First-principles data

perovskite SrTiO3/CaHfO3 (111) superlattice, 1 and 1 cation planes in turn, stress-free, space group Pc, pseudocubic axes a ≤ b ≤ c by LDA (remark: not checked against measurements; the cell is polar, so this may be a frozen ferroelectric's response; omits the quantum motion that keeps real SrTiO3 non-polar) => formal-charge ionic polarization 2.8 μC/cm2
anatase TiO2 co-doped with 1 Sc and 1 Sb on Ti sites per 8 formula units, most stable configuration found, fully relaxed cell, Cm symmetry, parent anatase axes a ≤ b by PBEsol (remark: not checked against measurements; the cell is polar, so this may be a frozen ferroelectric's response; includes local shifts around the defects) => formal-charge ionic polarization 1.8 μC/cm2